Calculated properties

We ran DFT-HSE06 on H_i in a-In-Ga-O (In:Ga = 2:1) (simulation cell of 180 atoms, sample ID 3) (remark: a learned potential made the glass; the activation energy is too high, to judge by measurements) and found that its long-range diffusion barrier relative to the most stable site, q = +1 is 1.36 eV. When an O vacancy in amorphous In2O3 (180-atom sample no. 2) is calculated with DFT-r2SCAN (remark: a learned potential made the glass; not checked against measurements; corrected for the glass's own relaxation), the long-range diffusion barrier relative to the most stable site, q = +2 is 1.35 eV.